Within HISS, orthorhombic Ti3SiC (001) (space group Pnma, #62) (d_slab = 11.8 Å) is found to have a calculated energy band gap of 0.00 eV. A neutral missing palladium atom (v_Pd) (site 2 of 3) in tetragonal Ba2ScPd4Sb3 (space group P-4m2, #115) (pure-element reservoirs, 30-atom supercell) was studied in r²SCAN, where its defect formation energy equals 0.98 eV. Within HSE, a neutral missing iron atom (v_Fe) in tetragonal CsFeF4 (space group P4/nmm, #129) (24-site supercell) (remark: not the ground state) is found to have a calculated largest eigenvalue gap in the neighborhood of the Fermi level of 2.063 eV, a calculated highest occupied to lowest unoccupied eigenvalue gap of 2.063 eV, a total magnetic moment per cell of 14 Bohr magnetons and a maximum local spin moment of 3.889 Bohr magnetons. rhombohedral NiAgCu2 (space group R-3m, #166) was studied in PBEsol+DMFT, where its largest persistent d-electron local moment in the paramagnet equals 0.241 Bohr magnetons, its largest instantaneous d-shell moment m_inst equals 1.012 Bohr magnetons and its quasiparticle mass enhancement equals 1.774. Within r²SCAN-L, Bi substituting for Te (site 2 of 3) in a sheet of Hf2TaS3Te3 (1 in 9) is found to have a DOS near E_F (about ±0.4 eV) of 0.404 states/eV per atom. A zirconium substitutional on scandium (Zr_Sc) (site 3 of 4) in trigonal YSc4InN6 (space group P3m1, #156) (1 out of 12) was studied in HSE, where its ΔE_sub equals 0.05 eV. Within GGA-PBEsol, the (001) surface of PrAsO4 (space group I41/a) (11.5 Å film) is found to have a surface energy γ of 0.75 J/m^2. Within rev-vdW-DF2, a neutral missing platinum atom (v_Pt) (site 3 of 4) in tetragonal Pt9AlSn2 (space group P4/mmm, #123) (pure-element reservoirs, 24-atom supercell) (remark: doubtful: it includes the strain energy of another functional's geometry) is found to have a defect formation energy of 0.85 eV. tetragonal Co4CuNi3P4 (space group I-42m, #121) was studied in vdW-DF2 (remark: doubtful: it includes the strain energy of another functional's geometry), where its ΔE_mix vs. P4/nmm CoNiP and P4/nmm CoCuP equals 4.231 meV/atom. Li substituting for Cu (next to 10 Cu and 2 Rh) in RhCu8 (space group I4/mmm) (1 in 24) was studied in HSEsol, where its DOS near E_F (about ±0.4 eV) equals 0.275 states/eV per atom. hexagonal ordered ScSe0.5S0.5 (11-20) (space group P63/mmc, #194) (d_slab = 7.3 Å) was studied in GGA-PBEsol, where its surface energy γ equals 1.20 J/m^2. Within HSE, a lanthanum substitutional on calcium (La_Ca) in tetragonal calcium disilicide (1 out of 10) is found to have a DOS near E_F (about ±0.4 eV) of 0.228 states/eV per atom. A sheet of Bi2Te3 (space group R3m) (1 layer) was studied in HSE06+D3 (remark: doubtful), where its harmonic average of the effective mass of holes over crystal directions equals 0.461 m₀. Within r²SCAN+rVV10, a silver substitutional on manganese (Ag_Mn) in stannite-type CuMn2InSe4 (space group I-42m, #121) (1 out of 8) is found to have a total magnetic moment per cell of 4 Bohr magnetons and a maximum local spin moment of 4.348 Bohr magnetons. Within r²SCAN, neutral antisite aluminum on the gallium sublattice (Al_Ga) (site 1 of 3) in tetragonal Sr2ZnGa4Al3 (space group P-4m2, #115) (pure-element reservoirs, 30-atom supercell) is found to have a defect formation energy of 0.27 eV. A platinum substitutional on germanium (Pt_Ge) in rhombohedral GST124 (GeSb2Te4) (space group R3m, #160) (1 out of 4) was studied in SOGGA (remark: doubtful), where its total magnetic moment per cell equals 0.092 Bohr magnetons and its maximum local spin moment equals 0.016 Bohr magnetons. Within r²SCAN, the (010) surface of monoclinic potassium cyanide (KCN) (space group Cc, #9) (d_slab = 6.5 Å) is found to have an ionization potential of 6.18 eV. tetragonal Hf4Mn2Ir4NiPtAl4 (space group I-42m, #121) was studied in r²SCAN, where its formation energy equals -0.82 eV/atom. Cs4La4Bi4SeS (space group Cmmm) was studied in r²SCAN, where its DOS near E_F (about ±0.4 eV) equals 0.396 states/eV per atom and its ΔE_mix vs. I4/mmm Cs2La2Bi2S and I4/mmm Cs2La2Bi2Se equals -0.443 meV/atom. orthorhombic CaPdNiAl5 (space group Imm2, #44) was studied in GGA-PBEsol, where its DOS near E_F (about ±0.4 eV) equals 0.351 states/eV per atom. Within r²SCAN, Sc substituting for Zn in Zn2SiO4 (space group I-42d) (1 in 8) is found to have a ΔE_sub of -2.46 eV. Within PET-OMAD-S (machine-learned potential), cubic Ti2MoAu (space group Fm-3m, #225) is found to have a volume of 15.6 Å^3/atom. A germanium substitutional on aluminum (Ge_Al) in monoclinic AgAl4 (space group C2/m, #12) (1 out of 24) was studied in GGA-PBEsol, where its ΔE_sub equals 0.32 eV. Within HSE, rhombohedral PZO (space group R3c, #161) is found to have a Hill-averaged shear modulus G_H of 60.48 GPa, a Hill Young's modulus E_H of 143.0 GPa, an elastic tensor component C13 of 20.81 GPa, an elastic tensor component C44 of 50.04 GPa, a v_t (polycrystal) of 2.771 km/s and a Debye temperature Θ_D from the average sound velocity of 371.9 K.